First-principles data

Compound & Space group & System & Method & Remark & Result \\
\hline
Sr₅Bi₂Te₂ & #166 & - & HSE06 & - & calculated band gap 2.0 eV \\
Cs₂K₅Mo₃O₁₃ & #13 & - & r2SCAN+U & the magnetic order is undecided & net magnetic moment μ 0.0 μB per atom \\
strontium nickelate (SrNiO₃) & #62 & - & r2SCAN & - & density 5.36 g/cm3; energy relative to competing phases -76 meV atom⁻¹; E_coh per atom 4.95 eV atom⁻¹ \\
LaCoSn₂ (131) surface & #63 & - & r2SCAN & - & surface energy per unit area 0.9 J/m2 \\
BaPdS₂ & #63 & neutral vacant sulfur site, at the S-rich extreme & r2SCAN+rVV10 & - & defect formation energy 2.2 eV \\
Mg5Rh2Pd & P4mm & - & r2SCAN & - & calculated band gap 0.0 eV \\
Ti₂BN & #8 & - & r2SCAN & - & K0 235 GPa \\
Cu₃Sc₄O₈ (0001) surface & #166 & - & r2SCAN & - & vacuum work function 6.2 eV \\